Within r2SCAN meta-GGA, Ta₈N in P4₂/mnm, No. 136 is found to have a volume per atom of 17 Å3/atom.
Within DFT-LDA, Ni₂TiSi₃ in R3m, No. 160 is found to have a D(E) averaged from about 0.2 eV below to about 0.2 eV above EF of 0.291 states/eV per atom.
Within r2SCAN meta-GGA, In₂AgMnTe₄ in I4̄2m, No. 121 is found to have a D(E) averaged from about 0.2 eV below to about 0.2 eV above EF of 0.380 states/eV per atom, a spin polarization near the Fermi level of -53.52 %, an elastic constant C11 of 45.26 GPa, an elastic constant C12 of 28.95 GPa, an elastic constant C13 of 31.73 GPa and an elastic constant C33 of 39.49 GPa.
Ni₇Mo in P6̄m2, No. 187 (+0.5% equibiaxial strain in (0001)) was studied in DFT-LDA, where its D(E) averaged from about 0.2 eV below to about 0.2 eV above EF equals 1.100 states/eV per atom, its E_strain equals 0.810 meV/atom and its mean in-plane stress σ∥ (positive = tensile) equals 2.373 GPa.
Within HSE06 hybrid DFT, PdZr in P4/nmm, No. 129 (keeping the NbPd lattice) (remark: doubtful) is found to have an average vF of 3.842 10⁵ m/s.
Within r2SCAN meta-GGA, CuPd₂Ni₂ in Cmcm, No. 63 is found to have a unit-cell parameter a of 3.699 Å, a cell parameter along the b axis of 18.58 Å, a cell parameter along the c axis of 3.673 Å, a calculated density of 10.36 g/cc and an average nearest-neighbour interatomic distance of 2.587 Å.
SiAs in R3m, No. 160 (keeping the SiP lattice) was studied in DFT-LDA, where its Voigt–Reuss–Hill shear modulus equals 40.70 GPa, its isotropic Young's modulus in the Voigt–Reuss–Hill (VRH) scheme equals 101.3 GPa, its elastic constant C11 equals 194.6 GPa, its elastic constant C12 equals 54.96 GPa, its elastic constant C13 equals 29.05 GPa and its elastic constant C33 equals 67.33 GPa.
La₂Ba₂O₅ in P2₁/c, No. 14 (-0.75% equibiaxial strain in (001)) was studied in PET-OMat-S (machine-learned potential), where its E_strain equals 0.814 meV/atom and its mean in-plane stress σ∥ (positive = tensile) equals -0.939 GPa.
TlBiF₆ in Fm3̄m, No. 225 (-1.2% strain applied along the [001] axis) was studied in GLLB-SC (remark: doubtful: the differences between the cells may be largely numerical noise or rounding), where its average electron effective mass equals 0.50 m_0.
Within r2SCAN meta-GGA, FeGeAl in I4mm is found to have an elastic constant C12 of 125.4 GPa, an elastic constant C13 of 106.5 GPa, an elastic constant C33 of 267.2 GPa, an elastic constant C44 of 129.1 GPa, a largest on-site spin moment of 1.296 μ_B and a ν_VRH of 0.255.
Ni₆PdFe₅ in Immm, No. 71 was studied in SevenNet-l3i5 (machine-learned potential), where its bulk modulus B equals 192 GPa.
C2As2F12N2Te4 in P21/c (at 1 GPa) was studied in DFT-LDA (remark: doubtful), where its hole effective mass (harmonic mean over directions) equals 3.682 m_0.
SnScBr₅ in Immm, No. 71 was studied in sX-LDA, where its calculated band gap equals 2.3 eV.
Within LDA+U, CrAsSe in Pca21 (spins up-down-up-down) is found to have a largest on-site spin moment of 3.041 μ_B and an energy relative to the ferromagnetically initialized state of 95.80 meV per Cr atom.
BiPb₂I in R3̄m, No. 166 was studied in DFT (PBEsol), where its volume per atom equals 36 Å3/atom.
Within HSE06 hybrid DFT, Ca2Al2O5 in Ima2 (at 2 GPa) is found to have a calculated smallest direct gap of 5.368 eV.
stannite-type InMn₂CuSe₄ (-1% strain applied along the [110] axis) was studied in HSE06 hybrid DFT, where its volume per atom equals 25 Å3/atom.
Within DFT-LDA, ZrSe₃ in P2₁/m, No. 11 is found to have a calculated smallest direct gap of 0.562 eV.
Within r2SCAN+D3(BJ), Ta₂PtTe₆ in C2/m, No. 12 (keeping the PtV₂Te₆ lattice) is found to have an average nearest-neighbour interatomic distance of 2.704 Å and a mean distance d_avg of the 8 nearest atoms from the Ta site of 2.847 Å.
Within HSE06 hybrid DFT, CdFe₅ in Cmmm, No. 65 (keeping the Fe₅Zn lattice) is found to have a D(E) averaged from about 0.2 eV below to about 0.2 eV above EF of 0.392 states/eV per atom, a spin polarization near the Fermi level of -40.21 % and a largest on-site spin moment of 3.054 μ_B.
Within MACE-MPA-0 (machine-learned potential), HgCdBeS₃ in P3m1, No. 156 (remark: without LO-TO splitting) is found to have a highest optical phonon frequency at Γ of 565 cm⁻¹.
W₂B in I4/mcm, No. 140 (at 3 GPa) was studied in HSE06 hybrid DFT, where its calculated band gap equals 0.0 eV. In experiments on W2B (I4/mcm) at ambient pressure, the band gap is 0 eV (a metal, no gap).
Within r2SCAN meta-GGA, NiCu6 in C2/m (+0.75% uniaxial strain along [010]) is found to have a unit-cell parameter a of 8.340 Å, a cell parameter along the b axis of 2.536 Å, a cell parameter along the c axis of 7.499 Å, a calculated density of 9.253 g/cc, an average nearest-neighbour interatomic distance of 2.496 Å and a smallest first-neighbour distance of nickel of 2.491 Å.
Ga₃Co₂V₃ in P6̄2m, No. 189 was studied in DFT (PBEsol), where its D(E) averaged from about 0.2 eV below to about 0.2 eV above EF equals 0.824 states/eV per atom.
Within DFT (PBEsol), Co₅Fe₃ in Pmmm, No. 47 is found to have an E_f of 0.0 eV per atom.
GaInCdGeN₄ in I4̄, No. 82 was studied in HSE06 hybrid DFT, where its volume per atom equals 13 Å3/atom.
Bi₂InZr₂Hf₄ in Amm2, No. 38 was studied in MACE-MPA-0 (machine-learned potential), where its lowest zone-center optical phonon frequency (negative if imaginary) equals 46.52 cm⁻¹.
POF in P21 (+3.6% uniaxial strain along [001]) was studied in r2SCAN+D3(BJ), where its volume per atom equals 16 Å3/atom.
Within r2SCAN meta-GGA, HfTi3C2N2 in Pmmm (+0.5% biaxial strain in the (001) plane) is found to have a maximum first-shell C–neighbour separation r_max of 2.236 Å and an out-of-plane strain ε⊥ for the (001) orientation of -0.272 %.
Within DFT (PBEsol), CrMn₂GeS₆ in R3, No. 146 is found to have a D(E) averaged from about 0.2 eV below to about 0.2 eV above EF of 0.487 states/eV per atom, a spin polarization near the Fermi level of -76.74 % and a largest on-site spin moment of 2.403 μ_B.
tetragonal Mo₂B (-1.5% equibiaxial strain in (100)) was studied in DFT (PBEsol), where its calculated band gap equals 0.0 eV. In experiments on unstrained Mo2B (I4/mcm), the band gap is 0 eV (a metal, no gap).
SnIn₄C₂Se in P6̄m2, No. 187 was studied in MN15-L, where its D(E) averaged from about 0.2 eV below to about 0.2 eV above EF equals 0.187 states/eV per atom.